{"compound": "iron boride (Fe3B2)", "space_group": "P4/mbm, #127", "system": "(201) surface, terminated by B over Fe", "method": "DFT (r2SCAN)", "magnetization integrated within the sphere around each topmost Fe atom [Bohr magnetons]": 2.42}
{"compound": "gadolinium cobalt silicide (GdCo2Si2)", "space_group": "I4/mmm, #139", "system": "(001) surface, terminated by a half-occupied layer of Gd over Si", "method": "DFT (r2SCAN)", "magnetization integrated within the sphere around each topmost Gd atom [Bohr magnetons]": 7.13}